Computed values

BuSH adsorbed on amorphous SiO2 with 4.1 Si-CH3 per nm², coverage 0.69 per nm², intact by rev-vdW-DF2//r2SCAN+rVV10 (remark: not checked against measurements; one small patch, and a learned potential made the glass) → adsorption energy, negative when adsorption is favourable -0.57 eV